Relaxed structures from a DFT study of the etch step (*Ge)2(*GeH)Si(OH) + H2O(g) + H2O(g) → (*Ge)2Si(OH)2 + *GeH2 + H2O(g) (H2O breaking the Si-Ge dimer bond, with a second H2O as the proton's relay) on Si0.5Ge0.5(100), with OH on each dimer's Si and H on its Ge, on alternate sides of the row

They can include metastable forms, forms that only their symmetry keeps from distorting, and reference structures, such as a clean host or a free molecule. Many lattices were held, and may come from another functional. Learned potentials proposed many of the starting structures, and made any amorphous part.

A slab (28 Ge, 26 H, 5 O and 28 Si atoms), relaxed in r2SCAN+rVV10 with the first 32 atoms held:
87
Lattice="11.0667 0 0 0 11.0667 0 0 0 27.5" pbc="T T F"
H 3.598 0.842 6.015
H 9.121 0.841 6.005
H 4.704 1.916 6.021
H 10.257 1.954 6.036
H 0.807 3.582 6.037
H 6.372 3.599 6.017
H 1.93 4.685 6.029
H 7.483 4.721 6.046
H 9.133 6.326 6.044
H 3.584 6.371 6
H 4.724 7.489 6.036
H 10.237 7.505 6.044
H 0.831 9.102 6.049
H 6.342 9.119 6.042
H 1.928 10.234 6.017
H 7.467 10.225 6.018
Ge 2.767 0 6.959
Ge 8.3 0 6.959
Si 0 2.767 6.959
Ge 5.533 2.767 6.959
Ge 2.767 5.533 6.959
Si 8.3 5.533 6.959
Si 0 8.3 6.959
Si 5.533 8.3 6.959
Si 1.383 1.383 8.343
Ge 6.917 1.383 8.343
Si 4.15 4.15 8.343
Ge 9.683 4.15 8.343
Si 1.383 6.917 8.343
Si 6.917 6.917 8.343
Ge 4.15 9.683 8.343
Ge 9.683 9.683 8.343
Si 2.722 2.81 9.674
Si 0.056 5.512 9.706
Ge 5.55 5.523 9.726
Ge 2.737 8.283 9.746
Si 8.252 8.306 9.689
Si 5.546 11.051 9.717
Ge 0.009 0.024 9.763
Ge 8.326 2.76 9.79
Ge 4.113 1.388 10.992
Ge 9.664 6.903 10.99
Si 1.37 4.129 11.136
Si 6.954 4.183 11.113
Si 1.375 9.674 11.108
Si 9.726 1.404 11.185
Ge 4.152 6.907 11.185
Ge 6.902 9.669 11.172
Ge 5.537 2.776 12.39
Si 8.32 5.576 12.423
Ge 11.02 8.277 12.445
Si 2.77 11.042 12.369
Si 0.035 2.743 12.544
Ge 8.353 0.034 12.594
Ge 2.74 5.501 12.609
Si 5.498 8.291 12.604
Si 1.455 1.292 13.807
Si 6.933 6.858 13.842
Si 4.085 9.754 13.842
Ge 6.836 1.416 13.944
Ge 9.658 4.191 13.861
Si 9.764 9.678 13.911
Ge 4.221 4.089 13.973
Ge 1.309 6.958 13.984
Si 4.992 0.439 15.122
Ge 3.266 2.156 15.134
Si 6.074 5.084 15.149
Ge 2.26 8.893 15.147
Si 0.496 10.632 15.097
Ge 7.782 3.305 15.165
Ge 8.149 8.445 15.163
Si 0.046 5.41 15.304
H 7.096 9.484 15.608
O 1.053 4.231 15.869
H 8.645 7.903 16.519
O 0.02 0.036 16.614
H 2.895 2.408 16.617
H 8.184 2.978 16.625
H 9.862 6.803 16.604
H 2.668 8.576 16.605
O 5.262 0.103 16.725
H 1.564 4.455 16.654
O 5.756 5.651 16.678
O 10.444 6.033 16.665
H 5.909 10.479 16.911
H 0.477 0.797 16.987
H 5.66 4.992 17.372

A slab (28 Ge, 26 H, 5 O and 28 Si atoms), relaxed in r2SCAN+rVV10 with the first 32 atoms held:
87
Lattice="11.0667 0 0 0 11.0667 0 0 0 27.5" pbc="T T F"
H 3.598 0.842 6.015
H 9.121 0.841 6.005
H 4.704 1.916 6.021
H 10.257 1.954 6.036
H 0.807 3.582 6.037
H 6.372 3.599 6.017
H 1.93 4.685 6.029
H 7.483 4.721 6.046
H 9.133 6.326 6.044
H 3.584 6.371 6
H 4.724 7.489 6.036
H 10.237 7.505 6.044
H 0.831 9.102 6.049
H 6.342 9.119 6.042
H 1.928 10.234 6.017
H 7.467 10.225 6.018
Ge 2.767 0 6.959
Ge 8.3 0 6.959
Si 0 2.767 6.959
Ge 5.533 2.767 6.959
Ge 2.767 5.533 6.959
Si 8.3 5.533 6.959
Si 0 8.3 6.959
Si 5.533 8.3 6.959
Si 1.383 1.383 8.343
Ge 6.917 1.383 8.343
Si 4.15 4.15 8.343
Ge 9.683 4.15 8.343
Si 1.383 6.917 8.343
Si 6.917 6.917 8.343
Ge 4.15 9.683 8.343
Ge 9.683 9.683 8.343
Si 2.722 2.81 9.674
Si 0.055 5.511 9.707
Ge 5.552 5.522 9.727
Ge 2.737 8.283 9.745
Si 8.252 8.305 9.689
Si 5.545 11.051 9.717
Ge 0.009 0.025 9.763
Ge 8.327 2.76 9.79
Ge 4.11 1.386 10.993
Ge 9.662 6.9 10.99
Si 1.369 4.126 11.137
Si 6.956 4.183 11.115
Si 1.376 9.676 11.106
Si 9.727 1.406 11.186
Ge 4.155 6.908 11.183
Ge 6.902 9.669 11.171
Ge 5.537 2.773 12.386
Si 8.322 5.574 12.429
Ge 11.021 8.277 12.438
Si 2.766 11.044 12.374
Ge 8.35 0.037 12.593
Si 0.034 2.742 12.552
Ge 2.741 5.5 12.602
Si 5.501 8.29 12.604
Si 1.449 1.287 13.819
Si 6.924 6.847 13.846
Si 4.089 9.756 13.84
Ge 6.836 1.42 13.946
Ge 9.662 4.193 13.871
Si 9.762 9.676 13.907
Ge 4.209 4.075 13.964
Ge 1.315 6.96 13.972
Si 4.993 0.441 15.125
Ge 3.26 2.151 15.143
Si 6.044 5.062 15.147
Ge 2.265 8.89 15.14
Si 0.492 10.615 15.101
Ge 7.781 3.311 15.171
Ge 8.14 8.447 15.152
Si 0.056 5.424 15.303
H 7.087 9.489 15.589
O 1.06 4.25 15.874
H 8.627 7.916 16.52
H 2.896 2.412 16.624
H 8.174 2.982 16.631
H 1.639 4.494 16.605
H 9.936 6.888 16.575
H 2.668 8.566 16.598
O 11.064 11.043 16.625
O 5.267 0.098 16.724
O 5.567 5.488 16.68
O 10.447 6.071 16.652
H 5.983 10.546 16.909
H 0.61 0.511 17.139
H 6.262 5.622 17.33

A slab (28 Ge, 26 H, 5 O and 28 Si atoms), relaxed in r2SCAN+rVV10 with the first 32 atoms held:
87
Lattice="11.0667 0 0 0 11.0667 0 0 0 27.5" pbc="T T F"
H 3.598 0.842 6.015
H 9.121 0.841 6.005
H 4.704 1.916 6.021
H 10.257 1.954 6.036
H 0.807 3.582 6.037
H 6.372 3.599 6.017
H 1.93 4.685 6.029
H 7.483 4.721 6.046
H 9.133 6.326 6.044
H 3.584 6.371 6
H 4.724 7.489 6.036
H 10.237 7.505 6.044
H 0.831 9.102 6.049
H 6.342 9.119 6.042
H 1.928 10.234 6.017
H 7.467 10.225 6.018
Ge 2.767 0 6.959
Ge 8.3 0 6.959
Si 0 2.767 6.959
Ge 5.533 2.767 6.959
Ge 2.767 5.533 6.959
Si 8.3 5.533 6.959
Si 0 8.3 6.959
Si 5.533 8.3 6.959
Si 1.383 1.383 8.343
Ge 6.917 1.383 8.343
Si 4.15 4.15 8.343
Ge 9.683 4.15 8.343
Si 1.383 6.917 8.343
Si 6.917 6.917 8.343
Ge 4.15 9.683 8.343
Ge 9.683 9.683 8.343
Si 2.722 2.81 9.674
Si 0.056 5.511 9.706
Ge 5.552 5.521 9.726
Ge 2.737 8.283 9.746
Si 8.253 8.305 9.689
Si 5.546 11.051 9.718
Ge 0.009 0.025 9.764
Ge 8.327 2.759 9.791
Ge 4.112 1.389 10.993
Ge 9.663 6.901 10.988
Si 1.368 4.126 11.136
Si 6.957 4.182 11.114
Si 1.376 9.676 11.107
Si 9.726 1.406 11.189
Ge 4.155 6.907 11.182
Ge 6.906 9.672 11.171
Ge 5.538 2.775 12.39
Si 8.325 5.572 12.426
Ge 11.016 8.28 12.44
Si 2.769 11.046 12.371
Ge 8.352 0.036 12.6
Si 0.033 2.745 12.553
Ge 2.743 5.498 12.601
Si 5.504 8.29 12.598
Si 1.451 1.287 13.817
Si 6.937 6.859 13.838
Si 4.096 9.758 13.833
Ge 9.667 4.202 13.877
Si 9.762 9.676 13.919
Ge 6.838 1.423 13.951
Ge 4.218 4.087 13.966
Ge 1.319 6.964 13.963
Si 4.992 0.441 15.124
Ge 3.268 2.158 15.132
Si 6.057 5.097 15.142
Ge 2.28 8.882 15.132
Si 0.51 10.605 15.099
Ge 7.775 3.321 15.169
Ge 8.151 8.438 15.171
Si 0.078 5.435 15.305
H 7.095 9.469 15.625
O 1.237 4.407 15.867
H 8.652 7.885 16.521
H 2.899 2.403 16.618
H 8.171 2.985 16.628
H 0.991 3.872 16.63
H 9.682 6.604 16.601
H 2.675 8.56 16.593
O 0.04 11.03 16.636
O 5.247 0.097 16.728
O 5.721 5.687 16.656
O 10.428 5.993 16.67
H 5.876 10.458 16.915
H 5.234 5.108 17.25
H 0.746 0.179 17.254

A slab (28 Ge, 26 H, 5 O and 28 Si atoms), relaxed in r2SCAN+rVV10 with the first 32 atoms held:
87
Lattice="11.0667 0 0 0 11.0667 0 0 0 27.5" pbc="T T F"
H 3.598 0.842 6.015
H 9.121 0.841 6.006
H 4.704 1.916 6.021
H 10.257 1.954 6.036
H 0.807 3.582 6.037
H 6.372 3.599 6.017
H 1.93 4.685 6.029
H 7.483 4.721 6.046
H 9.133 6.326 6.044
H 3.584 6.371 6
H 4.724 7.488 6.036
H 10.237 7.505 6.044
H 0.831 9.102 6.049
H 6.342 9.119 6.042
H 1.928 10.234 6.017
H 7.467 10.225 6.018
Ge 2.767 0 6.959
Ge 8.3 0 6.959
Si 0 2.767 6.959
Ge 5.533 2.767 6.959
Ge 2.767 5.533 6.959
Si 8.3 5.533 6.959
Si 0 8.3 6.959
Si 5.533 8.3 6.959
Si 1.383 1.383 8.343
Ge 6.917 1.383 8.343
Si 4.15 4.15 8.343
Ge 9.683 4.15 8.343
Si 1.383 6.917 8.343
Si 6.917 6.917 8.343
Ge 4.15 9.683 8.343
Ge 9.683 9.683 8.343
Si 2.723 2.809 9.672
Si 0.054 5.514 9.708
Ge 5.552 5.524 9.727
Ge 2.735 8.283 9.747
Si 8.253 8.304 9.693
Si 5.55 11.047 9.72
Ge 0.008 0.023 9.761
Ge 8.325 2.762 9.792
Ge 4.114 1.386 10.99
Ge 9.662 6.9 10.997
Si 1.372 4.127 11.132
Si 6.96 4.193 11.12
Si 1.368 9.672 11.11
Si 9.722 1.401 11.182
Ge 4.159 6.913 11.182
Ge 6.906 9.668 11.179
Ge 5.543 2.773 12.384
Si 8.325 5.579 12.446
Si 2.77 11.038 12.365
Si 0.036 2.737 12.537
Ge 11.01 8.28 12.454
Ge 8.363 0.028 12.601
Ge 2.746 5.503 12.595
Si 5.509 8.281 12.612
Si 1.449 1.281 13.801
Si 4.089 9.755 13.836
Ge 6.845 1.424 13.943
Ge 9.677 4.178 13.866
Si 6.95 6.872 13.877
Si 9.749 9.663 13.942
Ge 4.237 4.098 13.961
Ge 1.321 6.958 13.967
Si 5.005 0.436 15.119
Ge 3.273 2.15 15.111
Ge 2.266 8.891 15.139
Si 0.494 10.619 15.1
Ge 7.792 3.308 15.173
Si 6.082 5.087 15.16
Ge 8.078 8.517 15.211
Si -0.001 5.479 15.298
H 6.985 9.614 15.328
H 1.831 4.294 15.94
O 0.97 4.574 16.273
O 10.004 6.216 16.311
O 0.023 0.008 16.624
H 2.854 2.454 16.577
H 8.189 2.963 16.628
H 2.674 8.564 16.595
O 5.253 0.112 16.726
O 5.728 5.635 16.685
H 8.399 8.153 16.656
H 5.898 10.487 16.913
H 0.591 0.636 17.082
H 10.366 6.638 17.098
H 5.589 4.972 17.367

A slab (28 Ge, 26 H, 5 O and 28 Si atoms), relaxed in r2SCAN+rVV10 with the first 32 atoms held:
87
Lattice="11.0667 0 0 0 11.0667 0 0 0 27.5" pbc="T T F"
H 3.598 0.842 6.015
H 9.121 0.841 6.005
H 4.704 1.916 6.021
H 10.257 1.954 6.036
H 0.807 3.582 6.037
H 6.372 3.599 6.017
H 1.93 4.685 6.029
H 7.483 4.721 6.046
H 9.133 6.326 6.044
H 3.584 6.371 6
H 4.724 7.489 6.036
H 10.237 7.505 6.044
H 0.831 9.102 6.049
H 6.342 9.119 6.042
H 1.928 10.234 6.017
H 7.467 10.225 6.018
Ge 2.767 0 6.959
Ge 8.3 0 6.959
Si 0 2.767 6.959
Ge 5.533 2.767 6.959
Ge 2.767 5.533 6.959
Si 8.3 5.533 6.959
Si 0 8.3 6.959
Si 5.533 8.3 6.959
Si 1.383 1.383 8.343
Ge 6.917 1.383 8.343
Si 4.15 4.15 8.343
Ge 9.683 4.15 8.343
Si 1.383 6.917 8.343
Si 6.917 6.917 8.343
Ge 4.15 9.683 8.343
Ge 9.683 9.683 8.343
Si 2.723 2.809 9.671
Si 0.054 5.513 9.707
Ge 5.553 5.523 9.726
Ge 2.735 8.283 9.746
Si 8.253 8.305 9.692
Si 5.549 11.047 9.719
Ge 0.007 0.025 9.762
Ge 8.325 2.763 9.792
Ge 4.113 1.386 10.989
Ge 9.662 6.9 10.995
Si 1.371 4.126 11.131
Si 6.961 4.194 11.119
Si 1.367 9.671 11.108
Si 9.722 1.403 11.183
Ge 4.162 6.915 11.179
Ge 6.907 9.669 11.178
Ge 5.543 2.774 12.38
Si 8.325 5.581 12.446
Si 2.768 11.039 12.362
Si 0.033 2.739 12.54
Ge 11.009 8.279 12.452
Ge 8.361 0.032 12.603
Ge 2.75 5.501 12.589
Si 5.512 8.282 12.61
Si 1.448 1.279 13.802
Si 4.091 9.757 13.83
Ge 6.844 1.432 13.945
Ge 9.671 4.178 13.871
Si 6.944 6.867 13.879
Si 9.749 9.663 13.94
Ge 4.235 4.094 13.957
Ge 1.32 6.948 13.961
Si 5.006 0.436 15.118
Ge 3.272 2.148 15.113
Ge 2.268 8.884 15.128
Si 0.494 10.616 15.1
Ge 7.79 3.309 15.19
Si 6.079 5.072 15.171
Ge 8.077 8.518 15.206
Si 11.063 5.481 15.304
H 6.984 9.618 15.312
H 1.764 4.198 15.976
O 0.948 4.59 16.307
O 10.014 6.254 16.302
H 2.846 2.467 16.573
H 8.191 2.963 16.639
H 2.679 8.554 16.587
O 0.022 11.063 16.626
O 5.26 0.093 16.72
O 5.751 5.455 16.749
H 8.387 8.164 16.656
H 5.116 6.161 16.904
H 6.005 10.575 16.903
H 0.587 0.621 17.093
H 10.364 6.6 17.13
